Simulation summary

[DFT (r2SCAN)] La4PdGe2 in I-42d, No. 122: unscreened free-electron (Drude) plasma energy = 1.28 eV, minimum unscreened plasma energy over polarizations = 1.13 eV, energy of the lowest plasmon mode = 11.75 eV, absorptance averaged over the solar spectrum in the opaque limit = 49 %, VLT (10 nm film) = 26 %, width of the photon-energy range with hyperbolic dispersion = 0.00 eV
[DFT (r2SCAN)] Sc3Pd2Al4 in C2/m, No. 12: unscreened free-electron (Drude) plasma energy = 2.99 eV, minimum unscreened plasma energy over polarizations = 2.63 eV, energy of the lowest plasmon mode = 14.52 eV, localized surface plasmon resonance quality factor −ε_1/ε_2 at 633 nm = 0.36, absorptance averaged over the solar spectrum in the opaque limit = 43 %, VLT (10 nm film) = 35 %
[DFT (r2SCAN)] Er3Ni6Si2 in Im-3m, No. 229: unscreened free-electron (Drude) plasma energy = 1.56 eV, energy of the lowest plasmon mode = 15.86 eV, localized surface plasmon resonance quality factor −ε_1/ε_2 at 633 nm = 0.45, absorptance averaged over the solar spectrum in the opaque limit = 40 %, VLT (10 nm film) = 20 %, mean imaginary part of the interband dielectric function from 800 to 2500 nm = 43
[DFT (r2SCAN)] TaNb2Au in Cmmm, No. 65: unscreened free-electron (Drude) plasma energy = 5.42 eV, minimum unscreened plasma energy over polarizations = 4.57 eV, energy of the lowest plasmon mode = 15.60 eV, localized surface plasmon resonance quality factor −ε_1/ε_2 at 633 nm = 0.43, absorptance averaged over the solar spectrum in the opaque limit = 34 %, VLT (10 nm film) = 21 %